Calculated properties

SrLaAg10 (Pmmm) by DFT (r2SCAN) => unscreened intraband plasma energy 4.63 eV, minimum unscreened plasma energy over polarizations 3.42 eV, ħω of the lowest plasmon 7.94 eV, Q_LSP (−ε′/ε″) at 633 nm 1.2, solar absorptance of an opaque sample 26 %, visible light transmission (VLT) through a 10 nm film 44 %